Calculated properties

| Formula | Symmetry | Method | Net moment [μB per atom] |
|---|---|---|---|
| RbCuO2 | Cmcm, No. 63 | PBE | 0.00 |